Calculated properties

Within PBEsol ΔSCF on r2SCAN+rVV10 geometries, a C atom (in C2H5; bonded to 2 H and C, and to 3 W of the surface) of reacted GaEt3 (split into C4H10Ga (on W) and C2H5 (on W)) on adsorbate-free W (110) facet (coverage 0.88 per nm²) (remark: not checked against measurements; other products may be lower) is found to have a core-level C 1s binding-energy shift (relative to C bonded to 2 H, C and Ga in gaseous GaEt3, after adding the adsorbate-free surface's work function) of 0.42 eV. Within rev-vdW-DF2, CH3CHCHCCH* → CH3CCHCCH* + H* on Mo(321) is found to have a C-H distance in the transition state (breaking bond) of 1.56 Å, a magnitude of the transition state's imaginary frequency (rigid slab) of 1030 cm-1, a net Bader charge on the adsorbate in the transition state of -1.84 e and a zero-point correction to the forward barrier of -0.14 eV. The reaction Hacac → acac* + H* (by O-H scission, opening one of the surface's Si-O bonds; Hacac = acetylacetone (enol)) on a-SiO2 with an OH site density of 4.1 sites/nm² (1.45 nm² cell, gas at 10 Pa) was studied in transition-state theory on HSE06-D3(BJ)//r2SCAN+rVV10 (remark: r2SCAN+rVV10 missed its lab check on sticking probabilities; one patch of a glass that a learned potential made; the product can fall back, so it assumes a further step that takes 1 s; the slab has a lower form; with estimated vibrations), where its log10 of the net rate per site in s⁻¹, ignoring competing reactions (150 °C) equals -4.9, its log10 of the net rate per site in s⁻¹, ignoring competing reactions (250 °C) equals -5.8, its log10 of the net rate per site in s⁻¹, ignoring competing reactions (350 °C) equals -7.3 and its log10 of the net rate per site in s⁻¹, ignoring competing reactions (450 °C) equals -8.3. Within harmonic transition-state theory on rev-vdW-DF2, the reaction Ru(CH3C(O)CC(CH3)O)(acac)* → Ru(acac)* + CH3C(O)CC(CH3)O* on Al-terminated RuAl(100) (acac: acetylacetonate) (remark: this method missed its lab check on barriers; the barrier may be far too high, as the path may not begin at the reactant's lowest pose) is found to have a log10 of the forward rate constant in s⁻¹ (200 °C) of -13.0, a log10 of the forward rate constant in s⁻¹ (300 °C) of -8.2, a log10 of the forward rate constant in s⁻¹ (400 °C) of -4.8 and a log10 of the backward rate constant in s⁻¹ (300 °C, per site at unit coverages) of -4.9. Within HSE06 on r2SCAN geometries, an O atom (bonded to 2 Ga and 1 Zn; 3.53 Å from the defect) at interstitial H (charge -1; as a hydroxyl; nearest metals Zn at 2.4 Å, Zn at 2.5 Å, In at 2.7 Å, Zn at 2.8 Å and Zn at 3.3 Å) in amorphous In-Ga-Zn-O (In:Ga:Zn = 1:1:2) (remark: such values missed their lab check; a learned potential made the glass; metals trap two of the electrons, and in HSE06 such forms are almost never as stable as charge +1; includes a lasting rearrangement of the glass) is found to have a quadrupole coupling C_Q of ¹⁷O of 3.29 MHz. Within LAK on r2SCAN geometries, an O atom (bonded to 3 In and 1 Zn; 2.75 Å from the defect) at interstitial H (charge +1; as a hydroxyl; nearest metals Zn at 2.4 Å, In at 2.7 Å, In at 2.7 Å, Zn at 2.8 Å and In at 2.9 Å) in amorphous In-Zn-O with In:Zn = 2:1 (remark: such values missed their lab check; a learned potential made the glass; includes a lasting rearrangement of the glass; the sign means little, as η is near 1) is found to have a quadrupole coupling C_Q of ¹⁷O of 2.71 MHz. A surface Si atom (bonded to H and 2 Si, and to Cl of the adsorbate; 1.5 Å below the adsorbate-free surface's top heavy atom) beside reacted Cl2 (split into 2 × Cl (on Si)) on Si(100)(2×1) with 0.5 ML OH and 0.5 ML H paired on each dimer, with OH confined to one side of the row (coverage 0.85 per nm²) was studied in PBEsol ΔSCF on r2SCAN+rVV10 geometries (remark: other products may be lower), where its core-level Si 2p3/2 binding energy (from the vacuum level of the adsorbate-free surface, calibrated to one measured line) equals 104.72 eV and its core-level Si 2p3/2 binding-energy shift (relative to the substrate's own line) equals 1.01 eV. Si–Si bond rupture in aqueous medium with HF2⁻ as the etching species (silicon represented by the cluster SiHF2–SiH3) (3 further explicit waters, etchant at 1 mol/L, an alternative to the lowest path found, associative path) was studied in LC-ωPBE-D3(BJ)/SMD//B3LYP-D4 (remark: this method missed its lab check), where its Gibbs energy barrier at 25 °C (largest rise from the reactants or any minimum reached first) equals 78.5 kJ/mol. HF adsorbed on Co(0001) precovered with 1 ML H in fcc hollows (coverage 1.19 per nm², intact) was studied in r2SCAN+rVV10, where its shortest nonbonded distance from adsorbate H to surface Co equals 2.87 Å and its largest change in F-H bond length on adsorption equals 0.006 Å. An O atom (bonded to 3 In; 3.99 Å from the defect) at an O vacancy holding two H (charge +2; as one H on metal and a hydroxyl; the missing O was bonded to 3 In and 1 Zn; nearest metals In at 2.0 Å, In at 2.5 Å, In at 2.6 Å, Zn at 2.6 Å and In at 3.6 Å) in amorphous In-Ga-Zn-O (In:Ga:Zn = 5:1:3) was studied in LAK on r2SCAN geometries (remark: such values missed their lab check; a learned potential made the glass), where its quadrupole coupling C_Q of ¹⁷O equals 3.43 MHz. Within rev-vdW-DF2//r2SCAN+rVV10, the reaction C4H9S* → C4H9* + S* at a full inhibitor layer of butanethiol (bound by BuSH → C4H9S* + ½ H2; 6.1 per nm²) on bare (111) face of copper (1.48 nm² cell) (remark: r2SCAN+rVV10 missed its lab check on layers' densities and losses) is found to have an activation barrier of 1.43 eV. A C atom (in C6H18N3Si; bonded to 3 H and N; C-N 1.45 Å) of reacted SiH(NMe2)3 (split into C6H18N3Si (on Ru) and H (on Ru)) on adsorbate-free Ru (0001) facet (coverage 0.99 per nm²) was studied in RPBE ΔSCF on r2SCAN+rVV10 geometries (remark: its lab check passed, but had no case like this; other products may be lower; the hole is probably overscreened in this small cell), where its core-level C 1s binding energy (from the Fermi level, calibrated to one measured line) equals 285.51 eV. H interstitial in amorphous In-Ga-Zn-O (In:Ga:Zn = 1:4:1) (174-atom sample no. 6) was studied in r2SCAN (remark: a learned potential made the glass; not checked against measurements), where its mean energy over all O sites, relative to the most stable form found (charge +1) equals 1.01 eV and its standard deviation of the energy over all O sites (charge +1) equals 0.40 eV. gaseous VO(OMe) (name: methoxooxovanadium) was studied in PBE0-D3(BJ)//ωB97X-D3(BJ) (remark: not checked against measurements), where its vertical ionization energy equals 8.46 eV, its adiabatic ionization energy equals 7.73 eV, its vertical electron affinity equals 1.20 eV, its adiabatic electron affinity equals 1.36 eV and its anion vertical detachment energy equals 1.45 eV. Within r2SCAN with semicore states, an O atom (bonded to 3 In and 1 Zn at 2.01 to 2.33 Å) in amorphous In-Ga-Zn-O (In:Ga:Zn = 4:1:1) (defect-free, quenched sample 3) (remark: such values missed their lab check; a learned potential made the glass) is found to have a quadrupole coupling C_Q of ¹⁷O of 2.09 MHz. The reaction CH3O3S* + H* → MeSO3H at a full inhibitor layer of methanesulfonic acid (bound by MeSO3H + NH2* → CH3SO3* + NH3; 3.4 per nm²) on non-crystalline Si3N4 with 4.3 surface NH2 and 4.3 surface NH per square nanometer (1.16 nm² cell) was studied in transition-state theory on rev-vdW-DF2//r2SCAN+rVV10 (remark: r2SCAN+rVV10 missed its lab check on layers' densities and losses; its edge-sharing tetrahedra may be unusually reactive; one patch of a glass that a learned potential made; the slab has a lower form), where its Arrhenius activation energy of desorption of the gaseous product (250 °C) equals 0.98 eV and its log10 of the rate constant of desorption of the gaseous product in s⁻¹ (250 °C) equals 7.9. the elementary step CH3CH2CH2* + * → CH3CH2CH* + H* on NiSi2(111) with Si termination was studied in harmonic transition-state theory on rev-vdW-DF2 (remark: this method missed its lab check on barriers), where its log10 of the forward rate constant in s⁻¹ (200 °C) equals -4.8, its log10 of the forward rate constant in s⁻¹ (300 °C) equals -1.8, its log10 of the forward rate constant in s⁻¹ (400 °C) equals 0.3 and its log10 of the backward rate constant in s⁻¹ (300 °C, per site at unit coverages) equals 6.5. Within B2GP-PLYP-D3(BJ)//ωB97X-D3(BJ), the dissociation of CFCl2Br into CCl2Br and F in the gas phase (remark: not checked against measurements) is found to have a bond dissociation energy at 0 K of 4.36 eV. Within rev-vdW-DF2, the (201) surface of TiSi (Pnma) (outer planes as cut: Ti/Ti/TiSi/Si at depths of 0.0/0.1/0.7/1.3 Å, axes: 6.5 × 3.6 × 5.0 Å) (remark: not checked against measurements) is found to have a work function of 3.67 eV. fluorine interstitial (F_i) in amorphous In-Zn oxide with In:Zn = 1:5 (at a site where it rests at charge -1 as a fluoride ion, with F bonded to Zn at 1.99 Å, Zn at 2.15 Å, Zn at 2.15 Å, Fermi level at the conduction band minimum, against ½F2) was studied in r2SCAN (remark: a learned potential made the glass; not checked against measurements; one site in one model), where its formation energy (charge -1) equals -2.71 eV. Within rev-vdW-DF2, an adatom of phosphorus on the Al3Sc(111) surface terminated by a mixed aluminum–scandium layer (1.1 P atoms/nm², most stable site) is found to have a height of P above the clean surface's top atoms of 0.78 Å, a distance from P to the nearest Al of 2.37 Å and a Bader charge of P of -1.85 e. the fluorine-on-oxygen substitutional defect in amorphous indium-gallium-zinc oxide (In:Ga:Zn molar ratio of 4:2:3) was studied in r2SCAN (remark: a learned potential made the glass; not checked against measurements; some of its traps are shallow in r2SCAN, and may ionise in a larger cell), where its standard deviation over sites of the transition level (+1/-1) equals 0.18 eV. one Fe atom on free-standing monolayer 1H-MoTe2 with one Te vacancy in the upper face (where it lands from below) was studied in r2SCAN+rVV10, where its Bader charge of Fe equals 0.52 e, its Hirshfeld moment of Fe equals 2.83 μB, its net spin moment equals 2 μB and its shortest Fe-Te distance equals 2.43 Å. gaseous P(OMe)⁻ (doublet, anion of: methoxophosphorus) was studied in ωB97X-D3(BJ), where its P-O distance equals 1.713 Å. Within harmonic transition-state theory on r2SCAN+rVV10//rev-vdW-DF2, NbI5(a) + Si(a) → NbI4(a) + SiI(a) on NbSi2(10-12) (Si-terminated) (remark: the same calculation in rev-vdW-DF2 missed its lab check on barriers; the surface itself rearranges; a pose with a barely broken bond is lower; only an estimate, as no saddle converged) is found to have a log10 of the backward rate constant in s⁻¹ (300 °C, per site at unit coverages) of -7.3. Within HSE06, the complex formed by B substituting for Si and a C monovacancy in 4H-SiC (P6_3mc, #186) (on the hexagonal site of C and the quasi-cubic site of Si, net spin 1 μB at charge 0 and 0 μB at charge -1) (remark: such barriers missed their lab check, and real ones can be far lower) is found to have a classical capture barrier from the configuration-coordinate curves (electron capture at charge 0) of 0.01 eV and a Marcus capture barrier (electron capture at charge 0) of 0.00 eV. A Ga atom (bonded to 5 O; 2.79 Å from the defect) at interstitial H (charge -1; as a hydroxyl; nearest metals Zn at 2.5 Å, Zn at 2.6 Å, Zn at 2.7 Å, Ga at 2.8 Å and Ga at 2.8 Å) in amorphous In-Ga-Zn-O (In:Ga:Zn = 1:3:6) was studied in r2SCAN (remark: not checked against measurements; a learned potential made the glass; metals trap two of the electrons, and in HSE06 such forms are almost never as stable as charge +1; without the cell's charged background, about 0.2 eV higher per unit of positive charge; with the core hole its sign may differ), where its initial-state Ga 1s binding-energy shift (relative to its element's mean in the defect-free film) equals 0.11 eV and its initial-state Ga 1s binding-energy shift (relative to the same atom without the defect) equals 0.08 eV. Within DD-PBE0 on r2SCAN geometries, an extra sodium atom in CH2-bridged organosilicate glass (SiCOH) with a CH2 bridge fraction of 0.25 (mean over cells' lowest sites) (remark: not checked against measurements; the glass is a bond-switching model; charge or spin leaves the guest in some cells; an electronic state is unsure) is found to have a transition level above valence band (+1/0) of 7.03 eV. Within PBEsol + transition-state theory with r2SCAN vibrations, orthorhombic ZrSi (Cmcm, #63) (stoichiometric crystal) (remark: the same calculation in r2SCAN missed its lab check on diffusion in compounds; a lower path may exist) is found to have a Arrhenius activation energy at 300 °C of the net-transport (not tracer) diffusivity of whole formula units (along b) of 7.20 eV, a log10 of the net-transport (not tracer) diffusivity of whole formula units in cm²/s at 100 °C (along b) of -95.4, a log10 of the net-transport (not tracer) diffusivity of whole formula units in cm²/s at 300 °C (along b) of -61.5 and a log10 of the net-transport (not tracer) diffusivity of whole formula units in cm²/s at 400 °C (along b) of -52.1. Mo single atom on pristine GaS monolayer, free-standing was studied in r2SCAN+rVV10 (remark: this method missed its lab check), where its binding energy (at its deepest site, against the free atom, positive if bound) equals 2.51 eV and its energy relative to bulk Mo (at its deepest site) equals 3.48 eV. Within ωB97M(2) with measured sublimation enthalpies, the reaction 1/2 [IrCl3]2(g) + 1/2 SiH3N(CH3)2(g) → Ir(s) + 1/2 SiHCl3(g) + 1/2 CH3NCH2(g) + 3/2 HCl(g) (remark: the same calculation in ωB97M-V missed its lab check) is found to have a reaction enthalpy at 298 K of -2.41 eV. the reaction AlH(dmap)* → AlH* + dmap* on Al-terminated θ-CuAl2(001) (dmap: 1-dimethylamino-2-propoxide) was studied in rev-vdW-DF2 (remark: this method missed its lab check; DFT didn't follow the whole path), where its activation barrier from the adsorbed reactant equals 1.18 eV.